DFT results

crystal & symmetry & case & theory & remark & result \\
\hline
trigonal Cd3 Mg1 S1 Te3(112̄0) surface & P3m1, #156 & film thickness 11.1 Å & HSE06 & - & E_surf 0.17 J/m² \\
orthorhombic tungsten diphosphide & - & Se_W, sublattice concentration 1/12 & PBEsol & - & energy of substitution 3.76 eV \\
monoclinic O1 S1 Sb2 Se1 & C2/m, #12 & 2D slab, 2 layers thick & HISS+SOC & - & E_vac − E_CBM 3.46 eV \\
monoclinic Ga1 N6 Sc3 Y2(1 0 0) surface & C2/m, #12 & film thickness 13.7 Å & vdW-DF2 & doubtful: it includes the strain energy of another functional's geometry & E_surf 0.83 J/m² \\
rhombohedral Al4 As7 In4 P1 & R3m, #160 & neutral V_As (site 5 of 7), 48-atom host supercell & LDA & doubtful & total spin magnetic moment of the cell 0.398 Bohr magnetons; maximum local spin moment 0.077 Bohr magnetons \\
Mg4YPt2 & P42/mnm & neutral Pt vacancy, 28-atom cell & r2SCAN+SOC & - & density of states within about 0.4 eV of the Fermi energy 0.513 states/eV per atom \\
WRu4Al3 & I4/mmm & Cd substituting for Al (site 1 of 2), 1 in 12 & PBEsol & - & density of states within about 0.4 eV of the Fermi energy 0.441 states/eV per atom \\
rhombohedral Ag3 As2 Cs1 Rb2 & R3̄m, #166 & - & PBEsol & - & Debye temperature (elastic) 155.1 K \\
orthorhombic C2 Ge3 & Imm2, #44 & neutral Hᵢ, 30-atom simulation cell, Ge-rich chemical potentials & PBEsol & doubtful: it relaxed to a cell whose proportions differ from the given one's by over 8% & formation enthalpy 0.74 eV \\
monoclinic Ag1 Au1 Cu1 Sn1(0 0 1) surface & P2₁/m, #11 & film thickness 10.4 Å & r2SCAN & - & E_surf 0.57 J/m² \\
orthorhombic magnesium orthovanadate & Cmce, #64 & Se_O (site 1 of 3), sublattice concentration 1/16 & WC & doubtful: it includes the strain energy of another functional's geometry & energy of substitution 5.06 eV \\
tetragonal Nb2 Si1(1 0 1) surface & I4/mcm, #140 & film thickness 3.9 Å & HSE12s & doubtful: it includes the strain energy of another functional's geometry & E_surf 2.47 J/m² \\
Cd3Zn5Te8 & Pmm2 & Bi substituting for Te (site 5 of 6), 1 in 16 & PBEsol & doubtful & energy of substitution 1.70 eV \\
In6As5Sb & C2 & neutral Sb-on-In antisite (site 2 of 3), 36-atom cell & r2SCAN & - & average nearest-neighbor outward relaxation at the defect site 0.099 Å; maximum displacement of a host atom from its unrelaxed position 0.210 Å \\
Co1 Ni2 & - & (001) thin film, t_film ≈ 12 Å, surface ∥ parent {111}_cubic, outermost Ni → Fe & HSE06 & - & density of states within about 0.2 eV of the Fermi energy 0.282 states/eV per atom; near-E_F spin polarization -27.37 %; maximum local spin moment 3.321 Bohr magnetons \\
HgZnSeTe & P3m1 & (11-20) surface, 10.7 Å film & HSE06 & - & E_vac − E_CBM 4.09 eV \\